DFT results

compound	case	theory	remark	log10 k (s⁻¹) for barrier crossing from the adsorbed state, 100 °C	log10 k (s⁻¹) for barrier crossing from the adsorbed state, 200 °C	log10 k (s⁻¹) for barrier crossing from the adsorbed state, 300 °C	log10 k (s⁻¹) for barrier crossing from the adsorbed state, 400 °C
α-cristobalite SiO2(101) surface with a single-silanol density of 4.9 nm⁻²	reaction O-InEt2* + O3 → O-InEt(OOOEt)* (oxidant's insertion; following O-H* + InEt3 → O-InEt2* + C2H6; the grafted In is bonded to one O and one OH of the surface), surface cell area 1.63 nm²	transition-state theory on RPBE//r2SCAN+rVV10	not checked against measurements; an electron probably moves on adsorption; its electronic state is in doubt; one determinant describes ozone poorly; the surface has already gained unpaired spins	10.4	10.8	11.0	11.2